Compound & Space group & Case & Functional & Remark & Result & measured \\
\hline
Re4S3Se5 & P3m1 & on the lattice of W4S3Se5 & rVV10 & - & DOS near E$_F$ (about ±0.4 eV) 0.965 states/eV per atom; spin polarization near E$_F$ 1.16 %; maximum site-projected spin moment 0.110 Bohr magnetons & - \\
SrMgCd$_2$Zn$_2$ & P-3m1 & - & PET-OMAD-S (machine-learned potential) & - & elastic stiffness c44 22.53 GPa; Voigt-Reuss-Hill Poisson ratio ν$_{VRH}$ 0.258; polycrystalline longitudinal sound velocity 3.695 km/s; v$_t$ (polycrystal) 2.110 km/s; Debye temperature from elastic constants 247.1 K & - \\
Nb$_3$Hg & Pm-3n & - & HSE06 & - & lowest Γ-point phonon frequency excluding acoustic modes (imaginary reported as negative) 26.89 cm^-1 & - \\
KAg$_2$AsCl$_6$ & R-3 & - & HSE06 & - & calculated band gap 4.27 eV & - \\
MgPdZn$_2$ & P4/mmm & - & HISS & without LO-TO splitting & top zone-centre optical mode 291 cm^-1 & - \\
CsYHgF$_6$ & P312 & - & r²SCAN & - & lowest Γ-point phonon frequency excluding acoustic modes (imaginary reported as negative) 49.55 cm^-1; average ε$_∞$ 2.087; isotropically averaged refractive index n(λ → ∞) 1.444; birefringence n$_∥$ − n$_⊥$ relative to the optic axis -0.071 & - \\
Cs$_4$TlI$_5$ & I4 & - & r²SCAN+SOC & - & average volume per atom 56.0 A^3/atom & - \\
MoGaN2 & P3m1 & - & OFR2 & - & DOS near E$_F$ (about ±0.2 eV) 0.567 states/eV per atom; Fermi-surface average of v$_F$ 3.078 10⁵ m/s & - \\
Ti$_3$Ru & Immm & +1% (001) biaxial strain & PBEsol & - & calculated band gap 0.00 eV & - \\
Pb5S2Se3 & I4/mmm & +3% biaxial strain in the (001) plane & HSE06 & - & calculated min. direct gap 0.934 eV; energy difference ΔE with respect to the unstrained lattice 19.79 meV atom⁻¹; average of the two in-plane principal stresses (tension taken as positive) 3.432 GPa & - \\
CdAs$_2$ & I4$_1$22 & -2.25% [110] uniaxial strain & TM & - & average volume per atom 24.2 A^3/atom & - \\
La$_3$In$_2$Ga & P-3m1 & +0.75% [11-20] uniaxial strain & PBEsol & - & average volume per atom 28.3 A^3/atom & - \\
GaPbO3 & P-31m & - & LDA & - & lowest Γ-point phonon frequency excluding acoustic modes (imaginary reported as negative) 82.54 cm^-1 & - \\
ordered Si$_{0.5}$Ge$_{0.5}$ & Fmmm & pressure: 2 GPa & M06-SX & - & calculated min. direct gap 0.455 eV & - \\
CrCdGaF$_6$ & P312 & - & HSE06 & - & total magnetic moment per atom 0.33 Bohr magnetons per atom & - \\
rock-salt CdS & - & -1% (110) biaxial strain & HISS & - & lowest Γ-point phonon frequency excluding acoustic modes (imaginary reported as negative) 126.0 cm^-1 & - \\
Ta$_2$WCo & Fm-3m & in the Ta$_2$WRu lattice & r²SCAN & - & total magnetic moment per atom 0.27 Bohr magnetons per atom & - \\
CaSn$_2$Te$_3$ & P-3m1 & - & PBEsol & - & elastic stiffness c13 34.48 GPa; elastic stiffness c33 66.88 GPa; elastic stiffness c44 41.56 GPa; Voigt-Reuss-Hill Poisson ratio ν$_{VRH}$ 0.254; polycrystalline longitudinal sound velocity 3.705 km/s; v$_t$ (polycrystal) 2.128 km/s & - \\
Fr$_3$ScF$_6$ & I4/m & - & HSE12s & - & calculated band gap 8.11 eV & - \\
Sc2SeTe2 & R-3m & - & rVV10 & - & lowest Γ-point phonon frequency excluding acoustic modes (imaginary reported as negative) 51.27 cm^-1 & - \\
Tl$_2$MnSnS$_4$ & I-42m & - & PBEsol+DMFT & - & maximum PM-phase persistent d-shell moment 4.774 Bohr magnetons; instantaneous d-shell moment (maximum over sites) 4.798 Bohr magnetons & - \\
YAlO3 & P21/m & - & LDA & - & bulk modulus 152 GPa & YAlO3 (Pnma): bulk modulus 192 GPa \\
Hf3Ge3N8 & R-3m & - & r²SCAN+D3(BJ)-ATM & - & lowest Γ-point phonon frequency excluding acoustic modes (imaginary reported as negative) 97.40 cm^-1; average ε$_∞$ 7.661; isotropically averaged refractive index n(λ → ∞) 2.768; birefringence n$_∥$ − n$_⊥$ relative to the optic axis -0.013 & - \\
TiNb$_2$Al$_2$ & P4/mbm & - & PBEsol & without LO-TO splitting & top zone-centre optical mode 470 cm^-1 & - \\